DFT results

rev-vdW-DF2 gives atomic F adsorbed on TiN(111), with a full layer of O in the places of the next N (coverage of 1.08 nm⁻²) (remark: an idealized termination; a bond of the surface opens) a length of the shortest adsorbate-to-surface F-Ti bond of 1.76 Å.
r²SCAN+rVV10 predicts that polar orthorhombic (Pca21) HfO2 with La on 18.8% of the cation sites and compensating vacancies on 4.69% of the O sites (stress-free, one quasi-random Hf26La6O61 cell) (remark: not checked against measurements; the polar phase is strongly distorted) has a B_VRH of 191 GPa and a G_H of 84 GPa.
DD-PBE0 on HSE06 geometries predicts that As(Si)–N(O) in alpha-quartz silicon(IV) oxide in P3_221 (charge -1, spin 1/2, about C1 symmetry, nucleus: As with 1 N at 1.70 Å and 3 O at 1.80 to 1.95 Å, part of the defect and with the most spin) (remark: this charge is never the stable one) has a ⁷⁵As NQCC of -223 MHz and a net spin within the atom's Voronoi cell of 0.391 electrons.
r2SCAN predicts that the Mn_Al-N_i pair in aluminium in Fm-3m (separated by 3.43 Å, 2 host atoms adjacent to both, 4 Al around N, 108-site supercell) (remark: not checked against measurements; may not be converged with the k-mesh) has an E_bind (> 0 attractive, < 0 repulsive) of -0.077 eV.
scalar-relativistic r²SCAN gives a free pair of neutral helium and nickel atoms (for the lowest-energy unrestricted determinant found) a ⟨S^2⟩ at 0.05 Å separation of 0.00, a ⟨S^2⟩ at 0.07 Å separation of 0.00, a ⟨S^2⟩ at 0.1 Å separation of 0.00, a ⟨S^2⟩ at 0.125 Å separation of 0.00, a ⟨S^2⟩ at 0.15 Å separation of 0.00 and a ⟨S^2⟩ at 0.2 Å separation of 0.00.
r²SCAN+rVV10 predicts that HfO2 with the tetragonal P42/nmc structure (epitaxially strained to the (101) plane of the polar phase at +2% biaxial strain, in its own lowest-energy orientation) (remark: this method missed its lab check; the tetragonal cell is distorted, and is tetragonal only on average) has a one third of the trace of the static dielectric tensor at fixed strain of 35.1, a static ε^S_33 in the film frame, fourfold axis at ~45° to the film normal of 29.8, a smallest principal component of the clamped static dielectric tensor of 17.9, a median principal value of the static relative permittivity tensor, constant strain of 40.4 and a largest principal static dielectric constant at fixed strain of 46.9.
PBE0-D3(BJ)/SMD//B3LYP-D4 predicts that the aqueous cleavage of the Hf-O bond of Hf(OH)2F-OHf(OH)3 (a cluster model of HfO2) by HCl (3 further explicit waters, etchant at 1 mol/L, its parts already together, a path on which the metal first binds the new group) (remark: this method missed its lab check; includes the metal's uptake of water; the metal may hold too few waters; forms with a further bridge, which can be much lower, were left out) has a Gibbs free energy of the reactant complex relative to the separated reactants at 25 °C of -98.7 kJ/mol, a Gibbs free energy change at 25 °C from the separated reactants to transition state 1 (Hf-Cl bond-forming step) of -80.7 kJ/mol, a ΔG(separated reactants → intermediate) at 25 °C, with the bond still intact and a new ligand other than water on the metal of -120.9 kJ/mol, a ΔG of TS2 vs. separated reactants (Hf–O cleavage, 25 °C) of -71.0 kJ/mol and a Gibbs free energy of the product complex relative to the separated reactants at 25 °C of -81.6 kJ/mol.
B3LYP-D4/C-PCM with no outer waters predicts that [Zr(C2H3O2)(OH)3(H2O)2] in aqueous solution (distorted octahedral, singlet, ligand bound by 1 carboxyl O; ligand, in any protonation state: acetate) has a Zr–O(carboxyl) distance of 2.159 Å, a shortest Zr–OH bond length of 1.999 Å, a length of the longest zirconium–hydroxide bond of 2.005 Å, a shortest bond distance between zirconium and an aqua ligand of 2.307 Å and a d_max(Zr–OH2) of 2.363 Å.
HSE06 on r²SCAN+rVV10 geometries predicts that Hf0.5Zr0.5O2:Zn (Pca2₁, 3.12% cation-site substitution, 1.56% of O sites vacant for charge balance) (zero stress, single Zr16Hf15ZnO63 SQS, lowest-energy unconstrained switching path found, 32 f.u. reversed) has a computed band gap (at the transition state) of 5.54 eV.
PBE0-D3(BJ) on r²SCAN+rVV10 geometries predicts that the reaction Si-O + H2 → Si-H + H-O of one molecule with one Si-O bond in fluorosilicate glass (SiOF) with 7 atomic percent fluorine (model composition Si36F8O68) (min. found across such bonds) (remark: barely checked against measurements; the glass is a bond-switching model; probably about 0.2 eV too low, to judge by coupled cluster on molecules) has a relative TS energy ΔE_TS (w.r.t. the gas-phase reactant and guest-free glass) of 2.18 eV.
HSE06 on r²SCAN+rVV10 geometries gives Sr:HfO2 in the antipolar Pbca phase, 3.12 cation% Sr, with compensating V_O on 1.56% of O sites (+3% biaxial strain relative to the polar phase's (001) plane, lowest-energy orientation for this phase, one Hf31SrO63 SQS cell) (remark: not checked against measurements) a computed band gap (counting any defect levels) of 5.76 eV.
RPBE//rev-vdW-DF2 gives Ru(PhEt)(chd) adsorbed on Ru(0001) precovered with 5.0 O per nm² (1.59 nm² cell, PhEt: ethylbenzene, chd: 1,3-cyclohexadiene) (remark: the same calculation in rev-vdW-DF2 missed its lab check on clean surfaces) a surface binding energy of the adsorbate, E_b (negative if bound) of 0.62 eV and a coverage-induced change in adsorption energy from the clean surface (positive if weaker) of 0.23 eV.
RPBE on r²SCAN geometries gives Re on Cu's site at the top of the slip by 1/2[1-10] on (110) in Cu in Fm-3m (remark: not checked against measurements) an E_seg at the site nearest the fault plane, negative for binding of 0.272 eV and a minimum segregation energy among sites near the fault, negative if attractive of 0.004 eV.
r²SCAN+rVV10 with PBEsol's Born charges and ε∞ predicts that Al/F co-substituted rutile TiO2 (1 Ti-site Al and 1 O-site F per 8 f.u.) (lowest-energy configuration found, (101) film epitaxially strained to MoO2, space group P1, ideal rutile axes, single domain at 0 K and constant strain) (remark: this method missed its lab check; functionals disagree on how polar it is; for one orientation of the dopants; the cell is polar, so this may be a frozen ferroelectric's response; undoped rutile TiO2 comes out much too soft) has an average total (electronic + ionic) dielectric constant of 155, a total (electronic + ionic) out-of-plane dielectric constant of 114, a static κ along the a axis of 103, a static permittivity in the b direction of 175 and a static relative permittivity along the c axis of 187.
PBE0-D3(BJ)/SMD//B3LYP-D4 predicts that splitting of Si(CH3)(OH)2–OSi(OH)3 (a cluster mimicking low-k organosilica) at the Si–O bond by OH⁻ under aqueous conditions (associative attack at 1 molar etchant, with 3 more water molecules included explicitly) (remark: this method missed its lab check; the change with temperature is unreliable) has a lg(k/s⁻¹) per bond from Eyring theory at 80 °C and c(etchant) = 1 mol/L of 3.3.
LAK on r²SCAN geometries predicts that a Ga atom (neighbours O at 1.83, 1.90 and 1.91 Å; nearest metal Zn at 2.86 Å; 1.88 Å from the defect) with the most spin in its sphere at an O vacancy (charge +1; the missing O was bonded to 1 In and 2 Ga; nearest metals Ga at 1.7 Å, Ga at 1.9 Å, In at 2.6 Å, Ga at 3.1 Å and Zn at 3.4 Å) in amorphous In-Ga-Zn oxide (In:Ga:Zn = 2:1:2) (remark: a learned potential made the glass; this form is never the stable one in HSE06) has a s-like net spin within the atom's PAW radius of 0.058 electrons, a p-orbital spin population in the atom's PAW sphere of 0.079 electrons and a l = 2 spin population in the atom's PAW augmentation sphere of 0.012 electrons.
PBEsol predicts that lutetium and niobium co-doped ZrO2, monoclinic P21/c polymorph, 12.5% and 12.5% of cation sites respectively (zero stress, one Zr24Lu4Nb4O64 special quasirandom structure (SQS)) (remark: not checked against measurements) has a min(a_pc, b_pc, c_pc) of 5.124 Å, an intermediate-length cell edge in the pseudocubic setting of 5.211 Å and a largest pseudocubic lattice parameter of 5.293 Å.
r²SCAN on r²SCAN+rVV10 geometries predicts that W substituting for Zr at the 180° domain wall on (010) in ferroelectric orthorhombic (Pca2_1) ZrO2 (tetragonal order parameter of opposite sign on the two sides, polar layers in registry, local Pbca stacking, charge q = +2, defect at (0, 0, 0) referred to the nonpolar parent cell, 54 Å² of wall per defect, wall moves by O shifting across the cation plane) (remark: not checked against measurements) has a barrier to domain-wall motion in the defect-free reference, same wall area of 0.688 eV.
r2SCAN gives hydrogen interstitial (H_i) in a-In-Ga-Zn-O with In:Ga:Zn = 1:4:1 (-1 charge state, Ga–OH–In hydroxyl, d(Ga–O) = 1.87 Å, d(In–O) = 2.37 Å, d(H···O) = 2.38 Å to the next O) (remark: a learned potential made the glass; this method's wavenumbers just missed their lab check) a harmonic O–H stretch wavenumber of 3685 cm^-1, an O-H bond length of 0.970 Å and a Bader charge of H of 0.61 e.
ωB97M-V/SMD//B3LYP-D4 predicts that the aqueous reaction of the OH⁻ ion with TaO(OH)2-NHTaO(OH)2 (a model cluster for the oxidised surface of tantalum nitride) that breaks the Ta–N bond (3 more waters included explicitly, 1 mol dm⁻³ etchant, proceeds by hydrolysis) (remark: this method missed its lab check; includes the metal's uptake of water; the metal may hold too few waters; forms with a further bridge, which can be much lower, were left out) has a Gibbs free energy of the reactant complex relative to the separated reactants at 25 °C of -156.9 kJ/mol, a G(TS) − ΣG(isolated reactants) for Ta–N bond cleavage at 25 °C of -121.9 kJ/mol and a Gibbs free energy of the product complex relative to the separated reactants at 25 °C of -150.4 kJ/mol.
PBE0-D3(BJ)//ωB97X-D3(BJ) gives SbFCl⁻ formation by electron attachment to gas-phase SbFCl2 with loss of a neutral chlorine atom (remark: not checked against measurements; a ground state's spin is unsure) a thermochemical onset at 0 K of 1.90 eV.
r²SCAN ΔSCF on r²SCAN+rVV10 geometries gives an Al atom (in C4H10AlO; bonded to O and C, and to Si of the surface) of the adsorbed product of the step Si-H* + AlMe2(OiPr) → Si-AlMe(OiPr)* + CH4 on H–Si(100)(2×1) with one Si–H bond per dimer atom (surface coverage 0.85 nm⁻²) (remark: not checked against measurements; the product may have lower forms) an Al 2p3/2 core-level shift relative to Al bonded to O and 2 C in gas-phase AlMe2(OiPr) of -1.27 eV, an initial-state part of the Al 2p3/2 shift (relative to Al bonded to O and 2 C in gaseous AlMe2(OiPr)) of 0.82 eV and a final-state (screening) part of the Al 2p3/2 shift (relative to Al bonded to O and 2 C in gaseous AlMe2(OiPr)) of -2.09 eV.
CCSD(T)//ωB97X-D3(BJ) predicts that the gas-phase dissociative electron attachment e⁻ + SiH3(StBu) → SiH2(StBu) + H⁻ (remark: not checked against measurements) has a thermochemical onset at 0 K of 3.07 eV.
scalar-relativistic r²SCAN predicts that an isolated pair of neutral Al and P atoms (lowest electronic state found, relative to the separate atoms) (remark: not checked against measurements) has an E_int at R = 0.4 Å of 952.2 eV, an E_int at R = 0.45 Å of 736.1 eV, an E_int at R = 0.5 Å of 549.4 eV, an E_int at R = 0.6 Å of 308.7 eV, an E_int at R = 0.7 Å of 183.4 eV and an E_int at R = 0.8 Å of 115.2 eV.